Calculated properties

Q: What does r2SCAN give for Cu (fcc) sigma-3 (112)[1-10] symmetric tilt grain boundary containing Si (substituting for Cu 1.1 Å from the boundary plane, one solute atom per 0.63 nm²) (remark: this method missed its lab check)?
A: The segregation energy relative to a substitutional site in bulk Cu (negative = favorable segregation) is -0.09 eV.